Calculated properties

compound; symmetry; functional; ΔE_f [eV per atom]
PdCuBe2; Fm-3m; DFT (PBE); -0.32
IrSbSe; Pmn21; r2SCAN+rVV10; -0.52
CaIn6Sn; Immm; r2SCAN meta-GGA; -0.17
Na2B2Se7; C2/c; r2SCAN+rVV10; -0.50
As2CaMg5Sb2; P-3m1; r2SCAN+rVV10; -0.80
BaHg2In6; P4/mmm; DFT (PBEsol); -0.21
MgNa2P; P4/nmm; r2SCAN+rVV10; -0.52
BaGe2P2; P42mc; r2SCAN meta-GGA; -0.63
GePdSc; Pnma; r2SCAN meta-GGA; -0.96
Ag2Ca2Sn2Te5; P-3m1; r2SCAN+rVV10; -0.79
CaPt3O4; Pm-3n; r2SCAN meta-GGA; -1.24
AgAs2CaFe; P21/c; r2SCAN meta-GGA; -0.57